Computed values

formula & space group & case & theory & remark & result \\
\hline
Cs4TeHI & I4mm & (100) surface, 11.3 Å film & WC & doubtful: it includes the strain energy of another functional's geometry & surface energy γ 0.19 J m⁻² \\
ordered Sb2Se1.5Te1.5 & - & 2D slab & HSE06 & doubtful & valence band maximum below the vacuum level 5.50 eV \\
Cu2AgCa2 & #15 & - & PBEsol & - & D(E) averaged from about 0.2 eV below to about 0.2 eV above EF 0.442 states/eV per atom \\
Ti2CuAl4 & R3m & (11-20) surface, 5.6 Å film & PBEsol & - & D(E) averaged from about 0.2 eV below to about 0.2 eV above EF 0.881 states/eV per atom \\
β-GaS & #194 & B replacing Ga, 1 in 16 & r2SCAN+D3(BJ) & - & energy of substitution 1.62 eV \\
In2PdSc & #12 & (110) surface, 6.7 Å film & HSE06 & - & WF 4.01 eV \\
SrBiO2Br & P21/m & (010) surface, 4.2 Å film & r2SCAN & - & EA 2.73 eV \\
Ga2In5P3Sb4 & #8 & neutral Ga-site vacancy (site 2 of 2), 42-atom cell, from the pure elements & r2SCAN & doubtful & ΔEf 1.87 eV \\
Tl2LaAcSe4 & #10 & - & PBEsol & - & ΔHf -1.38 eV atom⁻¹ \\
D0c AlPt3 & - & Cu replacing Al, 1 in 8 & LDA & - & D(E) averaged from about 0.4 eV below to about 0.4 eV above EF 0.645 states/eV per atom \\
InGa4P2As3 & I-4m2 & neutral P-on-Ga antisite (next to 4 As), 50-atom cell, from the pure elements & r2SCAN & doubtful & ΔEf 2.85 eV \\
NbSe5 & #63 & - & r2SCAN+D3(BJ) & - & atomic volume 24.8 Å3/atom \\